* Ti2Zr2Se5S3 (space group Cm): GFN1-xTB (tight binding) (remark: doubtful: it includes the strain energy of another functional's geometry) energy of mixing from ZrTiSe4 and ZrTiS4 in the P2/m structure -44.97 meV/atom
* ZrTiSe2S2 (space group P2/m): r2SCAN+D3(BJ) energy of mixing from ZrTiSe4 and ZrTiS4 in the P2/m structure -5.584 meV/atom